First-principles data

| Compound | Symmetry | Method | Result |
|---|---|---|---|
| KEuBeF6 | P21/m | r2SCAN shifted to the HSE06 gap | principal refractive index at 589 nm (56° from a) 1.41; refractive index at 589 nm at 33° to the c axis 1.42; b-axis refractive index at 589 nm 1.43 |
| C13H19Cl2NO | P-1 | r2SCAN+rVV10 shifted to the HSE06 gap | n (λ = 589 nm, E at 36° to b) 1.57; principal refractive index at 589 nm (41° from a) 1.78; refractive index at 589 nm at 54° to the c axis 1.83 |
| K3SrPu2O9 | Cm | r2SCAN shifted to the HSE06 gap | principal refractive index at 589 nm (32° from a) 2.12; b-axis refractive index at 589 nm 2.19; refractive index at 589 nm at 32° to the c axis 2.20 |
| trigonal Rb$_{2}$LiAlH$_{6}$ (rubidium lithium aluminum hydride) | P$\bar{3}$m1 | r2SCAN shifted to the HSE06 gap | refractive index perpendicular to the c axis at 589 nm 1.74; refractive index n$_{c}$ at 589 nm 1.76 |
| tetragonal CeNbO$_{4}$ (cerium niobium oxide) | I4$_{1}$/a | r2SCAN+U shifted to the HSE06 gap | refractive index perpendicular to the c axis at 589 nm 2.10; refractive index n$_{c}$ at 589 nm 2.05 |
| monoclinic MgH$_{2}$Se$_{2}$O$_{6}$ | P2$_{1}$/c | r2SCAN shifted to the HSE06 gap | b-axis refractive index at 589 nm 1.72; principal refractive index at 589 nm (16° from a) 1.80; refractive index at 589 nm at 47° to the c axis 1.81 |
| orthorhombic BaYCrO$_{4}$ (barium yttrium chromium oxide) | Pnma | r2SCAN+U shifted to the HSE06 gap | n$_{a}$(589 nm) 2.10; b-axis refractive index at 589 nm 2.08; refractive index n$_{c}$ at 589 nm 2.11 |
| trigonal TiInSbO$_{6}$ | P$\bar{3}$1c | r2SCAN shifted to the HSE06 gap | refractive index perpendicular to the c axis at 589 nm 2.19; refractive index n$_{c}$ at 589 nm 2.05 |
| TbUSe4 | C2/m | r2SCAN+rVV10 shifted to the HSE06 gap | principal refractive index at 589 nm (3° from a) 2.96; n (λ = 589 nm, E at 3° to b) 3.50; index of refraction at 589 nm almost perpendicular to the ab-plane 3.73 |
| CuCrZrS4 | Cm | r2SCAN shifted to the HSE06 gap | principal refractive index at 589 nm (33° from a) 3.54; refractive index at 589 nm at 24° to the c axis 3.75; b-axis refractive index at 589 nm 3.77 |
| orthorhombic NaCuHfS$_{3}$ (sodium copper hafnium sulfide) | Cmcm | r2SCAN shifted to the HSE06 gap | n$_{a}$(589 nm) 2.96; b-axis refractive index at 589 nm 2.73; refractive index n$_{c}$ at 589 nm 3.07 |
| monoclinic LaSr$_{2}$SbO$_{6}$ | P2$_{1}$/c | r2SCAN shifted to the HSE06 gap | index of refraction at 589 nm almost perpendicular to the ab-plane 1.90; b-axis refractive index at 589 nm 1.92; principal refractive index at 589 nm (9° from a) 1.92 |